DFT results

Within GGA-PBEsol, rhombohedral Ni2PdPt (R-3m) (non-spin-polarized) is found to have a density of states within about 0.4 eV of the Fermi level of 2.033 states/eV per atom and an energy relative to the ferromagnetic start of 56.41 meV per Ni atom.